Calculated properties

[PBEsol on r2SCAN+rVV10 geometries] perovskite BaTiO3:Bi,Na (1 Bi_Ba + 1 Na_Ba per 8 f.u.), stress-free monoclinic Cm phase, most stable ordering found, pseudocubic frame with a ≤ b ≤ c (remark: not checked against measurements; functionals give different space groups): mean Born dynamical charge of sodium in the a direction = 1.16 e, average Born effective charge of Na along the b axis = 1.16 e, average Born effective charge of Na along the c axis = 1.29 e, mean Born dynamical charge of titanium in the a direction = 6.59 e, average Born effective charge of Ti along the b axis = 6.59 e, average Born effective charge of Ti along the c axis = 5.21 e